{"compound": "gaseous CuCp(NMe3)⁺", "system": "doublet, cation of: (cyclopentadienyl)(trimethylamine)copper", "method": "ωB97X-D3(BJ)", "minimum Cu–C distance between central atom and ligand [Å]": 2.091, "max. central atom-ligand distance d(Cu-C) [Å]": 2.902, "internuclear separation R(Cu–N) [Å]": 1.962, "Cp–Cu–N bond angle [deg]": 149}